We ran optB88-vdW on rev-vdW-DF2 geometries on an ordered monolayer of the carboxylic acid C7HF5O2 (R-COOH → RCOO* + ½ H2, R = pentafluorophenyl) on adsorbate-free Al(111) surface (4.15 molecules per nm², 2 per cell) (remark: not checked against measurements; noisy by about 0.05 eV) and found that its bare-surface work function Φ$_0$ is 4.21 eV.

When an added carbon atom in amorphous TiN (mean over cells, without zero-point energy) is calculated with r²SCAN (remark: not checked against measurements; a site's energy may be too low, if the glass itself settled; a most stable site has a host atom moved to another place, and a lower one may have been missed; leaves out a cell with no converged saddle; for H in metallic glasses such barriers are mostly above the measured ones; a learned potential made the glass), the activation energy for diffusion Q$_d$ is 3.93 eV.

We ran r2SCAN+rVV10 on a single Ge adatom on Ru(10-10) (remark: this method missed its lab check on barriers; the slab's magnetism may be an artefact) and found that its lowest hopping diffusion barrier is 0.537 eV and its second-lowest directional hopping barrier for surface diffusion is 1.186 eV.

We ran r2SCAN on HSE06 geometries on the tin-indium pair (Sn$_\text{Hf}$–In$_\text{Hf}$) in monoclinic HfO$_2$ (charge 0, spin 1/2, about C1 symmetry, nucleus: Hf with 7 O at 2.04 to 2.22 Å, 2.22 Å from the atom with the most spin) (remark: a lower, rearranged state exists) and found that its net spin within the atom's Voronoi cell is -0.012 electrons.

When Cl loss from SiH$_3$Cl* to give SiH$_3$* and Cl* on the Si-terminated (10$\bar{1}$2) facet of TaSi$_2$ already carrying 11.8 Si adatoms per nm² (1.53 nm² cell) is calculated with harmonic transition-state theory on optB88-vdW//rev-vdW-DF2 (remark: the same calculation in rev-vdW-DF2 missed its lab check on clean surfaces' barriers), the log₁₀ of the forward rate constant k$_f$ (s⁻¹) at 200 °C is 6.4, the log₁₀ of the forward rate constant k$_f$ (s⁻¹) at 300 °C is 7.3, the log₁₀ of the forward rate constant k$_f$ (s⁻¹) at 400 °C is 8.0, the log10 of the reverse rate constant in s⁻¹ at 300 °C, per site at unit coverages is -2.0 and the log10 of the reaction probability per gas-surface collision at 300 °C is -3.9.

We ran r2SCAN+rVV10 on the reaction O-H* + HfCp(NMe2)3 → O-Hf(C5H5)(NMe2)2* + HNMe2 (first ligand exchange) on hydroxylated monoclinic ZrO2(-111), with 4.5 bridging OH per nm² (1.33 nm² cell) and found that its Hirshfeld charge Q$_{Hirsh}$ (reacting H, TS) is 0.06 e, its Hirshfeld charge Q$_{Hirsh}$ (reacting Hf, TS) is 0.90 e, its Hirshfeld charge Q$_{Hirsh}$ (reacting N, TS) is -0.20 e, its vacuum-aligned highest occupied eigenvalue of the slab in the final state without any gas-phase product is -4.67 eV and its vacuum-aligned lowest empty level of the slab after reaction and purge of any gaseous product is -2.11 eV.

When vanadium on the silicon site paired with boron on the carbon site in 4H-SiC (space group P6$_3$mc, no. 186) (4H polytype, charge -1, spin 1/2, on the quasi-cubic site of C and the quasi-cubic site of Si, about Cs symmetry, nucleus: Si with 4 C at 1.86 to 1.90 Å, 3.0 Å from the atom with the most spin, mean of 2 alike) is calculated with HSE06 (remark: a mean over unlike nuclei or directions; sensitive to the k-mesh; the isotropic part lacks core polarization), the ²⁹Si isotropic hyperfine coupling constant is -27.5 MHz and the b(²⁹Si) (A∥ = a + 2b) is -1.19 MHz.

When Cl on O's site next to N on O's site in α-Al2O3 (space group R-3c) (in its lowest form at each charge) is calculated with HSE06 (remark: the supercell may bias an open shell's anisotropy; its two charges lie on unlike sites or axes; not checked against measurements), the (+1/0) charge transition level above the VBM at -1.5% hydrostatic volume change is 2.640 eV, the (+1/0) charge transition level above the VBM at +1.5% hydrostatic volume change is 2.627 eV, the thermodynamic transition level ε(+1/0) relative to the valence band maximum under -2% biaxial strain in the (001) plane is 2.596 eV, the thermodynamic transition level ε(+1/0) relative to the valence band maximum under +2% biaxial strain in the (001) plane is 2.472 eV, the defect level E(+1/0) − E$_v$ in the most stable orientation, uniaxially stressed along [100] to -1% strain is 2.623 eV and the defect level E(+1/0) − E$_v$ in the most stable orientation, uniaxially stressed along [100] to +1% strain is 2.595 eV.

We ran ωB97X-D3(BJ) on the gas-phase formation of Rh(CH$_3$)(CO)$_4$ and InH(CH$_3$)$_2$ from RhH(CO)$_4$ and In(CH$_3$)$_3$ via ligand exchange and found that its r(Rh–H) of the reacting bond in the first reactant is 1.58 Å, its Rh–H Mayer bond order in the first reactant (reacting bond) is 0.78, its Hirshfeld partial charge on the Rh atom of the first reactant is 0.16 e, its reacting In-C bond distance in reactant 2 is 2.15 Å, its In-C Mayer BO (reacting bond, reactant 2) is 1.03 and its Hirshfeld charge on In in the second reactant is 0.60 e.

When As replacing Si at a Si dangling bond with two C and one N back bonds near the 4H-SiC(11$\bar{2}$0)/nitrided SiO$_2$ interface (0.7 Å into the 4H-SiC from interface 2) is calculated with HISS (remark: one site in one model; shallow levels aren't counted), the favoured charge state with the Fermi energy at the 4H-SiC VBM is 1 e and the equilibrium defect charge with E$_F$ aligned to the bottom of the conduction band of 4H-SiC is 0.00 e.

We ran transition-state theory on r2SCAN+rVV10 on the reaction B-O + HCl → B-Cl + H-O of one molecule with one B-O bond in borosilicate glass with four B to 15 Si (modelled as Si30B8O72) (at one 1.36 Å bond picked as typical, with the attacked B bonded to 3 O, and the leaving O to 1 B and 1 Si at an angle of 143° to the bond) (remark: not checked against measurements; the glass is a bond-switching model; may be several orders of magnitude too high; the highest of 2 saddles; no tunnelling or back reaction) and found that its log₁₀ k (k in s⁻¹, from the reactant complex, 25 °C) is -5.0 and its log₁₀ of the pseudo-first-order rate constant per bond in s⁻¹, in equilibrium with gas at 1 bar and 25 °C is -10.9.

We ran ωB97M-V with measured sublimation enthalpies and rev-vdW-DF2's formation energy of the solid on the reaction Ti(N(CH3)2)3Cp(g) + 8 Al(CH3)2Cl(g) + 9/2 H2(g) → Al3Ti(s) + AlCp(g) + 4 Al(CH3)Cl2(g) + 3 HCN(g) + 15 CH4(g) (remark: this method missed its lab check) and found that its enthalpy of reaction at 298 K is -2.56 eV.

When NO on θ-TaN(0001) capped by one full layer of NH standing in for the next N layer (coverage 1.12 per nm², intact) is calculated with vdW-DF2 (remark: not checked against measurements; an idealized termination; a bond of the surface opens), the adsorption energy (negative if bound) is 0.03 eV.

When Mn on Ge's site at the Lomer edge dislocation in Ge (space group Fd-3m) (Burgers vector 1/2⟨110⟩, line along ⟨110⟩, glide plane (001), core structure: 5/7 ring, one defect per 16.1 Å of line) is calculated with r²SCAN (remark: the crystal between the cell's cores is strongly sheared), the distance between manganese and its closest atom in the bulk, charge 0 is 2.44 Å, the Löwdin charge of Mn in the bulk, charge state 0 is 0.95 e, the Hirshfeld magnetic moment of Mn in the bulk in charge state 0 is 3.88 μ_B and the relaxation volume Ω$_{rel}$ in the bulk for charge state 0 is 2.4 Å^3.

We ran PBEsol on HSE06 geometries on the vacancy-vacancy pair (V$_\text{O}$–V$_\text{Ge}$) in quartz-type GeO$_2$ (charge +1, spin 1/2, about C1 symmetry, nucleus: Ge with 4 O at 1.74 to 1.77 Å, 1.77 Å from the atom with the most spin) and found that its C$_Q$(⁷³Ge) is 12.4 MHz and its net spin within the atom's Voronoi cell is -0.005 electrons.

We ran ωB97M-V//r2SCAN+rVV10 on the reaction O-Sb(NMe2)2* + H2O + H2O → O-Sb(NMe2)(OH)* + HNMe2 + H2O (co-reactant's ligand exchange; following O-H* + Sb(NMe2)3 → O-Sb(NMe2)2* + HNMe2; the grafted Sb is bonded to one O of the surface) on α-cristobalite SiO2(101) with 4.9 single silanols per nm² (1.63 nm² cell) (remark: not checked against measurements) and found that its ΔE$_{coads}$, both molecules before reaction, negative means bound is -1.07 eV, its reaction energy ΔE, separated reactants → separated products is -0.15 eV, its reaction energy for the lowest-energy site found, between separated reactants and separated products is -0.36 eV, its energy of reaction from isolated reactants to adsorbed products, before any product desorbs is -1.03 eV and its E(both gaseous products desorbed) − E(both adsorbed) is 0.88 eV.